Measurements on Ni2U (Laves phase, P63/mmc) find a saturation moment per atom of 0.0433 μB (5 K, from approach to saturation fit). With r2SCAN, we obtain for Ni2U (Fd-3m, cubic) a largest atomic moment of 1.69 μB, a magnetisation of 0.00 T, a size of the spin polarisation at Fermi level of 0.0 % and a lead of parallel spins over the best other order of -31 meV per magnetic atom.

With PBE, we obtain for MgSiF6 (Fm-3m) a volume of 13 Å³ per atom.